First-principles data

r²SCAN with a full core hole predicts that an O atom (neighbours Zn at 1.96 Å (which has 4 O), In at 2.05 Å (6 O), In at 2.07 Å (6 O)) in amorphous InGaZnO4 of low density (5.53 g/cm³) (defect-free, quenched sample 8, 1 eV broadening, energy scale calibrated to ZnO's measured peak) (remark: such values missed their lab check; a learned potential made the glass) has an onset of the O K-edge absorption (where the cross-section reaches 0.25 Mb) of 531.29 eV, a centroid of the O K-edge absorption (over 528 to 548 eV) of 538.30 eV, a peak energy of the O K-edge absorption (1st of 3 peaks) of 533.6 eV, a peak energy of the O K-edge absorption (2nd of 3 peaks) of 538.2 eV and a peak energy of the O K-edge absorption (3rd of 3 peaks) of 540.4 eV.